{"formula": "isolated B⁰–Te⁰ atom pair", "case": "interaction energy as a fraction of the bare internuclear repulsion, lowest state identified", "xc": "scalar-relativistic r2SCAN", "remark": "not checked against measurements", "V(r)/[Z₁Z₂e²/(4πε₀r)] at a separation of 0.45 Å": 0.0930, "V(r)/[Z₁Z₂e²/(4πε₀r)] at a separation of 0.5 Å": 0.0778, "V(r)/[Z₁Z₂e²/(4πε₀r)] at a separation of 0.6 Å": 0.0540, "V(r)/[Z₁Z₂e²/(4πε₀r)] at a separation of 0.7 Å": 0.0377, "V(r)/[Z₁Z₂e²/(4πε₀r)] at a separation of 0.8 Å": 0.0268, "V(r)/[Z₁Z₂e²/(4πε₀r)] at a separation of 0.9 Å": 0.0194}
{"formula": "isolated V⁰–Zr⁰ atom pair", "case": "interaction energy as a fraction of the bare internuclear repulsion, lowest state identified", "xc": "scalar-relativistic r2SCAN", "remark": "not checked against measurements", "V(r)/[Z₁Z₂e²/(4πε₀r)] at a separation of 0.6 Å": 0.0400, "V(r)/[Z₁Z₂e²/(4πε₀r)] at a separation of 0.7 Å": 0.0275, "V(r)/[Z₁Z₂e²/(4πε₀r)] at a separation of 0.8 Å": 0.0183}
{"formula": "isolated Al⁰–Au⁰ atom pair", "case": "interaction energy as a fraction of the bare internuclear repulsion, lowest state identified", "xc": "scalar-relativistic r2SCAN", "remark": "not checked against measurements", "V(r)/[Z₁Z₂e²/(4πε₀r)] at a separation of 2 Å": -0.000371}
{"formula": "isolated Kr⁰–Sb⁰ atom pair", "case": "interaction energy as a fraction of the bare internuclear repulsion, lowest state identified", "xc": "scalar-relativistic r2SCAN", "remark": "not checked against measurements", "V(r)/[Z₁Z₂e²/(4πε₀r)] at a separation of 0.3 Å": 0.123, "V(r)/[Z₁Z₂e²/(4πε₀r)] at a separation of 0.35 Å": 0.0979, "V(r)/[Z₁Z₂e²/(4πε₀r)] at a separation of 0.4 Å": 0.0783, "V(r)/[Z₁Z₂e²/(4πε₀r)] at a separation of 0.45 Å": 0.0622, "V(r)/[Z₁Z₂e²/(4πε₀r)] at a separation of 0.5 Å": 0.0505, "V(r)/[Z₁Z₂e²/(4πε₀r)] at a separation of 0.6 Å": 0.0348}
{"formula": "isolated S⁰–Ga⁰ atom pair", "case": "interaction energy as a fraction of the bare internuclear repulsion, lowest state identified", "xc": "scalar-relativistic r2SCAN", "remark": "not checked against measurements", "V(r)/[Z₁Z₂e²/(4πε₀r)] at a separation of 1.8 Å": -0.000740, "V(r)/[Z₁Z₂e²/(4πε₀r)] at a separation of 2 Å": -0.00107}
{"formula": "an isolated pair of neutral N and Mo atoms", "case": "lowest electronic state found, the interaction energy over the bare nuclei's repulsion", "xc": "scalar-relativistic r2SCAN", "remark": "not checked against measurements", "V(r)/[Z₁Z₂e²/(4πε₀r)] at a separation of 0.45 Å": 0.0876, "V(r)/[Z₁Z₂e²/(4πε₀r)] at a separation of 0.5 Å": 0.0723, "V(r)/[Z₁Z₂e²/(4πε₀r)] at a separation of 0.6 Å": 0.0495, "V(r)/[Z₁Z₂e²/(4πε₀r)] at a separation of 0.7 Å": 0.0330, "V(r)/[Z₁Z₂e²/(4πε₀r)] at a separation of 0.8 Å": 0.0210, "V(r)/[Z₁Z₂e²/(4πε₀r)] at a separation of 0.9 Å": 0.0129}
{"formula": "an isolated pair of neutral Rb and Pt atoms", "case": "lowest electronic state found, the interaction energy over the bare nuclei's repulsion", "xc": "scalar-relativistic r2SCAN", "remark": "not checked against measurements; lacks spin-orbit coupling, which matters here", "V(r)/[Z₁Z₂e²/(4πε₀r)] at a separation of 1.1 Å": 0.00387, "V(r)/[Z₁Z₂e²/(4πε₀r)] at a separation of 1.2 Å": 0.00265, "V(r)/[Z₁Z₂e²/(4πε₀r)] at a separation of 1.3 Å": 0.00181, "V(r)/[Z₁Z₂e²/(4πε₀r)] at a separation of 1.4 Å": 0.00121, "V(r)/[Z₁Z₂e²/(4πε₀r)] at a separation of 1.5 Å": 0.000791, "V(r)/[Z₁Z₂e²/(4πε₀r)] at a separation of 1.6 Å": 0.000495}
{"formula": "isolated Kr⁰–I⁰ atom pair", "case": "interaction energy as a fraction of the bare internuclear repulsion, lowest state identified", "xc": "scalar-relativistic r2SCAN", "remark": "not checked against measurements", "V(r)/[Z₁Z₂e²/(4πε₀r)] at a separation of 2.2 Å": 0.000318, "V(r)/[Z₁Z₂e²/(4πε₀r)] at a separation of 2.4 Å": 0.000169, "V(r)/[Z₁Z₂e²/(4πε₀r)] at a separation of 2.6 Å": 8.43e-05, "V(r)/[Z₁Z₂e²/(4πε₀r)] at a separation of 2.8 Å": 3.83e-05, "V(r)/[Z₁Z₂e²/(4πε₀r)] at a separation of 3 Å": 1.45e-05, "V(r)/[Z₁Z₂e²/(4πε₀r)] at a separation of 3.25 Å": 1.01e-06}